Crystal & Space group & Case & Method & Remark & Result & lab value \\
\hline
CoFePdNi5 & P4/mmm & - & PBEsol & - & density 9.559 g/cm³; mean distance to the nearest neighbour 2.465 Å; lattice constant a 3.564 Å; lattice constant c 7.038 Å; mean distance from the Co site to its 12 nearest neighbours 2.472 Å & - \\
Na2InAl & F-43m & - & PBEsol & - & density 3.482 g/cm³; mean distance to the nearest neighbour 3.075 Å; lattice constant a 7.102 Å; mean distance from the Al site to its 8 nearest neighbours 3.075 Å & - \\
WAs & I41md & - & r²SCAN & - & density 13.22 g/cm³; mean distance to the nearest neighbour 2.555 Å; lattice constant a 3.355 Å; lattice constant c 11.55 Å; mean distance from the W site to its 6 nearest neighbours 2.558 Å & - \\
CsCl-type CaTl & Pm-3m & - & PBEsol & doubtful & density 7.263 g/cm³ & - \\
K2TiO3 & Immm & - & PBEsol & - & density 3.605 g/cm³; mean distance to the nearest neighbour 2.148 Å; lattice constant a 3.035 Å; lattice constant b 4.433 Å; lattice constant c 11.92 Å; mean distance from the K site to its 6 nearest neighbours 2.654 Å & K2TiO3 (orthorhombic, Cmcm): density 3.1 g/cm³ (298 K) \\
CaFe2Si4O12 & C2 & - & r²SCAN & not the ground state & density 3.516 g/cm³; mean distance to the nearest neighbour 1.691 Å; lattice constant a 9.672 Å; lattice constant b 8.825 Å; lattice constant c 5.280 Å; β of the conventional cell 107.1 ° & - \\
La2Mn2O3Se2 & I4/mmm & ferromagnetic (101) planes stacked antiferromagnetically & PBE & - & density 6.058 g/cm³; mean distance to the nearest neighbour 2.367 Å & - \\
BaSrTi2O6 & Fm-3m & +1% uniaxial strain along [110] & r²SCAN & - & density 5.552 g/cm³; mean distance to the nearest neighbour 2.143 Å; shortest distance from O to its first shell of neighbours 1.973 Å; longest distance from O to its first shell of neighbours 1.987 Å; mean transverse strain -0.223 % & - \\
WCl6 & Im-3m & +1% equibiaxial strain in (001) & r²SCAN+rVV10 & - & density 2.715 g/cm³; mean distance to the nearest neighbour 2.290 Å; shortest distance from W to its first shell of neighbours 2.288 Å; longest distance from W to its first shell of neighbours 2.291 Å; strain normal to the (001) plane 0.096 % & unstrained WCl6 (R-3): density 3.52 g/cm³ (288 to 298 K) \\
PbZnS2 & R3m & - & PBE & - & density 5.239 g/cm³; mean distance to the nearest neighbour 2.525 Å; lattice constant a 3.968 Å; lattice constant c 46.95 Å; mean distance from the Zn site to its 4 nearest neighbours 2.399 Å & - \\
LiZn2InSe4 & I-42m & - & PBE & - & density 4.711 g/cm³; mean distance to the nearest neighbour 2.515 Å; lattice constant a 5.837 Å; lattice constant c 11.76 Å; mean distance from the Li site to its 4 nearest neighbours 2.524 Å & - \\
NaCl-type LaN & - & -2.4% strain applied along the [001] axis & PBEsol & - & density 7.095 g/cm³; mean distance to the nearest neighbour 2.561 Å; shortest distance from N to its first shell of neighbours 2.561 Å; longest distance from N to its first shell of neighbours 2.643 Å; mean transverse strain 0.732 % & unstrained LaN (Fm-3m): density 6.73 g/cm³ \\
Zr3TiN4 & Imma & - & r²SCAN & - & density 6.799 g/cm³; mean distance to the nearest neighbour 2.214 Å; lattice constant a 4.520 Å; lattice constant b 4.522 Å; lattice constant c 18.05 Å & - \\
SrSn2Sb2 & P-3m1 & - & r²SCAN & - & density 5.550 g/cm³; mean distance to the nearest neighbour 3.068 Å; lattice constant a 5.374 Å; lattice constant c 6.803 Å; mean distance from the Sn site to its 4 nearest neighbours 3.084 Å & - \\
NaCoZr2Cl11 & C2/m & - & PBE & - & density 2.755 g/cm³; mean distance to the nearest neighbour 2.494 Å; lattice constant a 11.16 Å; lattice constant b 8.287 Å; lattice constant c 9.448 Å; β of the conventional cell 115.5 ° & - \\
MgCdTe2 & I-42d & - & PBEsol & - & density 4.822 g/cm³; mean distance to the nearest neighbour 2.792 Å; lattice constant a 6.457 Å; lattice constant c 12.95 Å; shortest distance from Cd to another atom 2.811 Å & - \\
HfZr2S6 & P-3m1 & - & PBEsol & - & density 5.566 g/cm³; mean distance to the nearest neighbour 2.531 Å; lattice constant a 4.691 Å; lattice constant c 8.661 Å; mean distance from the S site to its 4 nearest neighbours 2.682 Å & - \\
HfSiC2 & P-4m2 & - & PBE & - & density 7.236 g/cm³; mean distance to the nearest neighbour 2.005 Å; lattice constant a 3.312 Å; lattice constant c 4.824 Å; mean distance from the Hf site to its 4 nearest neighbours 2.149 Å & - \\
InGaS2 & P-6m2 & - & PBE+D3(BJ) & - & density 4.344 g/cm³; mean distance to the nearest neighbour 2.440 Å; lattice constant a 3.726 Å; lattice constant c 15.81 Å; mean distance from the S site to its 3 nearest neighbours 2.440 Å & - \\
ReTe2 & Pa-3 & +0.8% equibiaxial strain in (110) & PBE & - & density 10.26 g/cm³; mean distance to the nearest neighbour 2.711 Å; shortest distance from Te to its first shell of neighbours 2.704 Å; longest distance from Te to its first shell of neighbours 3.033 Å; strain normal to the (110) plane -0.587 % & unstrained ReTe2 (orthorhombic, Pbca): density 9.712 g/cm³ (calculated from lattice constants) \\
Ba2LaNbO6 & Fm-3m & - & PBEsol & - & density 6.211 g/cm³; mean distance to the nearest neighbour 2.235 Å; lattice constant a 8.637 Å; mean distance from the La site to its 6 nearest neighbours 2.333 Å & a = 8.592 Å (cubic) \\
ZrNF & P-43m & - & PBEsol & - & density 5.894 g/cm³; mean distance to the nearest neighbour 2.173 Å; lattice constant a 5.193 Å & - \\
Zr7NiSi8 & Pm & - & r²SCAN & - & density 5.543 g/cm³; mean distance to the nearest neighbour 2.557 Å; lattice constant a 6.897 Å; lattice constant b 3.750 Å; lattice constant c 10.68 Å; β of the conventional cell 90.33 ° & - \\
cubic WO3 & - & -0.5% equibiaxial strain in (001) & PBEsol & - & density 7.075 g/cm³; mean distance to the nearest neighbour 1.894 Å; shortest distance from W to its first shell of neighbours 1.891 Å; longest distance from W to its first shell of neighbours 1.902 Å; strain normal to the (001) plane 0.072 % & unstrained WO3 (P21/c): density 7.16 g/cm³ (crystalline, approximate) \\
Sr2HfSnO6 & Fm-3m & - & PBEsol & - & density 6.960 g/cm³; mean distance to the nearest neighbour 2.208 Å; lattice constant a 8.156 Å; mean distance from the Hf site to its 6 nearest neighbours 2.039 Å & - \\
K2PbF4 & I4/mmm & - & PBEsol & - & density 3.916 g/cm³; mean distance to the nearest neighbour 2.399 Å; lattice constant a 4.758 Å; lattice constant c 13.54 Å; mean distance from the Pb site to its 6 nearest neighbours 2.380 Å & - \\
GeSn2C3 & P3m1 & - & rev-vdW-DF2 & - & density 6.479 g/cm³; mean distance to the nearest neighbour 1.988 Å; lattice constant a 3.029 Å; lattice constant c 11.16 Å; mean distance from the Sn site to its first shell of neighbours 2.266 Å & - \\
B1 AgF & - & - & PBEsol & - & density 7.216 g/cm³; mean distance to the nearest neighbour 2.444 Å; lattice constant a 4.888 Å; mean distance from the Ag site to its 6 nearest neighbours 2.444 Å & density 7.076 g/cm³ (rock salt (B1)), a = 4.92 Å (rocksalt, 298 K) \\
HfMoN2 & P-6m2 & - & PBEsol & - & density 11.86 g/cm³; mean distance to the nearest neighbour 2.180 Å; lattice constant a 2.979 Å; lattice constant c 5.509 Å; mean distance from the Mo site to its 6 nearest neighbours 2.157 Å & - \\
TaTiS3Te & P3m1 & - & PBE+D3(BJ) & - & density 6.219 g/cm³; mean distance to the nearest neighbour 2.504 Å; lattice constant a 3.389 Å; lattice constant c 12.15 Å; mean distance from the Ti site to its 6 nearest neighbours 2.452 Å & - \\
GeSi7 & P-43m & -2.4% equibiaxial strain in (001) & PBE & - & density 2.759 g/cm³; mean distance to the nearest neighbour 2.357 Å; shortest distance from Si to its first shell of neighbours 2.352 Å; longest distance from Si to its first shell of neighbours 2.391 Å; strain normal to the (001) plane 1.773 % & - \\
GeTaCSn & Pmm2 & - & PBEsol & - & density 8.306 g/cm³; mean distance to the nearest neighbour 2.235 Å; lattice constant a 3.238 Å; lattice constant b 3.721 Å; lattice constant c 6.377 Å; mean distance from the Ta site to its 2 nearest neighbours 2.064 Å & - \\